Calculated properties

According to DFT-LDA, AgF (Pm-3m) (+2% biaxial strain in the (001) plane) (remark: without LO-TO splitting) has a highest phonon wavenumber at q = 0 (without LO–TO splitting) of 173 1/cm. Measurements on unstrained AgF (NaCl structure, Fm-3m) find a zone-centre TO phonon of 5.1 THz, or 170 cm⁻¹.
According to DFT (PBE), CdPbSSe (P6_3mc) (uniaxially strained by -2.25% along [0001]) (remark: without LO-TO splitting) has a highest phonon wavenumber at q = 0 (without LO–TO splitting) of 210 1/cm.
At the DFT (PBEsol) level, SnGeSi6 (R3m) (remark: without LO-TO splitting) shows a highest phonon wavenumber at q = 0 (without LO–TO splitting) of 473 1/cm.
At the DFT (PBE) level, LiNbO3-type magnesium metastannate (uniaxially strained by -2% along [0001]) (remark: doubtful; without LO-TO splitting) shows a highest phonon wavenumber at q = 0 (without LO–TO splitting) of 622 1/cm.
At the PET-OMat-S+D3(BJ) (machine-learned potential) level, Bi3Sb3Se4Te5 (Cm) (remark: without LO-TO splitting) shows a highest phonon wavenumber at q = 0 (without LO–TO splitting) of 171 1/cm.
According to PET-OMat-S (machine-learned potential), Hg3Zn5Te8 (P3m1) (remark: without LO-TO splitting) has a highest phonon wavenumber at q = 0 (without LO–TO splitting) of 179 1/cm.
According to DFT (PBE), PbMg2SSe2 (P-3m1) (on the lattice of PbCd2SSe2) (remark: without LO-TO splitting) has a highest phonon wavenumber at q = 0 (without LO–TO splitting) of 273 1/cm.
According to RPBE, HfNbCl6 (Fm-3m) (remark: without LO-TO splitting) has a highest phonon wavenumber at q = 0 (without LO–TO splitting) of 367 1/cm.
According to DFT (r2SCAN), ordered Sc0.75In0.25N (Pm-3m) (pressurized to 10 GPa) (remark: without LO-TO splitting) has a highest phonon wavenumber at q = 0 (without LO–TO splitting) of 580 1/cm.
According to DFT (PBEsol), ordered Ge0.25Si0.75O2 (Immm) (biaxially strained by +1.5% in the (001) plane) (remark: without LO-TO splitting) has a highest phonon wavenumber at q = 0 (without LO–TO splitting) of 884 1/cm.
According to SevenNet-l3i5 (machine-learned potential), Al6CoRu3 (P3m1) (remark: without LO-TO splitting) has a highest phonon wavenumber at q = 0 (without LO–TO splitting) of 373 1/cm.
According to PET-MAD-S 1.6 (machine-learned potential), a freestanding sheet of ordered In0.5Ga0.5S (in-plane εxx = εyy = -1%) (remark: without LO-TO splitting) has a highest phonon wavenumber at q = 0 (without LO–TO splitting) of 339 1/cm.
According to DFT (PBEsol), Al2PAs (R3m) (remark: without LO-TO splitting) has a highest phonon wavenumber at q = 0 (without LO–TO splitting) of 417 1/cm.
According to PET-MAD-S 1.6+D3(BJ) (machine-learned potential), TiSnS4 (P3m1) (remark: without LO-TO splitting) has a highest phonon wavenumber at q = 0 (without LO–TO splitting) of 386 1/cm.
According to MACE-MPA-0 (machine-learned potential), YScGaN3 (I4mm) (on the lattice of YScInN3) (remark: without LO-TO splitting) has a highest phonon wavenumber at q = 0 (without LO–TO splitting) of 577 1/cm.
At the SevenNet-0 (machine-learned potential) level, SnZrBa6O2 (P4/mmm) (remark: without LO-TO splitting) shows a highest phonon wavenumber at q = 0 (without LO–TO splitting) of 234 1/cm.